Within r2SCAN, BaPb$_{2}$PdO$_{4}$ [I4/mmm] (remark: doubtful: the cell and its end members may not have kept one structure) is found to have a mixing energy relative to Ba$_{3}$PdO$_{4}$ and Pb$_{3}$PdO$_{4}$ in the I4/mmm structure of 56.58 meV/atom.